DFT results

* platinum cobaltate delafossite: r2SCAN + Boltzmann transport (remark: this method missed its lab check) phonon-limited resistivity at 373 K (along a) 3.05 μΩ cm, phonon-limited resistivity at 373 K (along c) 6670 μΩ cm, phonon-limited resistivity at 373 K (averaged over directions) 4.58 μΩ cm
* SiC (P63mc), interstitial Na at the single Shockley stacking fault (3,1) on (0001), 4H polytype, Zhdanov numbers counted towards the Si face, charge +1: HSE06 on r2SCAN geometries (VASP) (remark: not checked against measurements; uncertain by about 0.005 eV from the potential step across the fault) segregation energy (on the lowest site near the fault's middle, negative if bound, from the side of the polar fault on which the guest's energy is lower) 0.007 eV